Q: What does hybrid DFT (HSE06) give for Sn on Hf's site next to interstitial Li in monoclinic HfO2 in P21/c (charge 0, spin 1/2, about C1 symmetry, nucleus: Hf with 7 O at 2.03 to 2.27 Å, 3.94 Å from the atom with the most spin) (remark: this charge is never the stable one; the isotropic part lacks core polarization)?
A: The principal ¹⁷⁷Hf hyperfine value (smallest in size) is 9.27 MHz, the principal ¹⁷⁷Hf hyperfine value (middle in size) is 9.91 MHz and the principal ¹⁷⁷Hf hyperfine value (largest in size) is 12.0 MHz.